Calculated properties

According to r2SCAN + T-matrix and Boltzmann transport, oxygen vacancies in corundum (Al₂O₃) (1×10²⁰ cm⁻³ of defects in the +2 charge state, neglecting phonon-carrier scattering) (remark: this method missed its lab check on dopants that give free carriers; the defect's scattering is probably a little low; a lower structure may have been missed; this charge state may not be the stable one) has a lattice thermal conductivity perpendicular to the c axis at 300 K of 32.4 W m⁻¹ K⁻¹ and a phonon thermal conductivity parallel to the c-axis at T = 300 K of 33.4 W m⁻¹ K⁻¹.
At the ωB97M(2)//PBE0-D3(BJ) level, the gas-phase reaction InCl2(hmds) → InCl2 + hmds (hmds: bis(trimethylsilyl)amido) (remark: not checked against measurements) shows an enthalpy of bond dissociation at 298 K of 334.1 kJ mol⁻¹.
At the ωB97M-V//ωB97X-D3(BJ) level, the gas-phase dissociative electron attachment e⁻ + WMe5 → WMe4 + CH3⁻ (remark: not checked against measurements) shows a reaction threshold energy from thermochemistry at 0 K of 1.64 eV.
At the PBEsol on rescaled r2SCAN geometries (VASP) level, one Al atom replacing one C atom at the (3,1)-type single Shockley SF on (0001) in SiC in P6₃mc, hexagonal (4H polytype, Zhdanov symbol read towards the Si-terminated face, charge state q = -1) (remark: not checked against measurements; uncertain by about 0.005 eV from the potential step across the fault) shows an energy change on moving the guest from a bulk cubic site on its lower-energy side of the polar fault to the site nearest the fault plane (negative if bound) of -0.087 eV.